orthorhombic AgCo$_2$Sn (space group Pmm2) was studied in DFT-PBE, where its D(E) averaged from about 0.2 eV below to about 0.2 eV above E$_F$ equals 1.297 states/eV per atom, its near-E$_F$ spin polarization equals -64.60 % and its highest spin moment of any atom equals 1.357 μB.
Within CHGNet 0.3.0 (machine-learned potential), tetragonal PtFe (space group P4/mmm) (with the lattice vectors of NiFe) (remark: without LO-TO splitting) is found to have a highest Γ-point phonon frequency of 337 cm^-1.
A freestanding sheet of Nb$_3$S$_5$Te was studied in GFN1-xTB (tight binding), where its calculated bandgap energy equals 0.0 eV.
Within PET-MAD-S 1.6 (machine-learned potential), tetragonal SnSi$_3$Ge$_4$ (space group P$\bar{4}$m2) is found to have an average volume per atom of 23 Å³ per atom.
Within DFT-PBE, tetragonal InBN$_2$ (space group P$\bar{4}$m2) (uniaxial strain ∥ [110]: +0.5%) is found to have an energy difference ΔE with respect to the unstrained lattice of 0.148 meV per atom and a uniaxial stress (+ tensile, − compressive) of 1.031 GPa.
LiFe2Tl (space group P63/mmc) was studied in SevenNet-l3i5 (machine-learned potential) (remark: without LO-TO splitting), where its highest Γ-point phonon frequency equals 379 cm^-1.
Within Stillinger-Weber (force field), trigonal Zn$_2$SeTe (space group P3m1) is found to have a Voigt–Reuss–Hill shear modulus of 32.75 GPa, an isotropic Young's modulus in the Voigt–Reuss–Hill (VRH) scheme of 86.22 GPa, an elastic stiffness coefficient c$_{11}$ of 132.6 GPa, an elastic stiffness coefficient c$_{12}$ of 63.39 GPa, an elastic stiffness coefficient c$_{13}$ of 49.18 GPa and an elastic stiffness coefficient c$_{33}$ of 118.8 GPa.
Within DFT-PBEsol, Pb2CdH6 (space group I4/mmm) is found to have a crystallographic density D$_x$ of 8.119 g/cc, a ⟨d$_{NN}$⟩ of 2.090 angstrom and a lattice parameter a of 4.222 angstrom.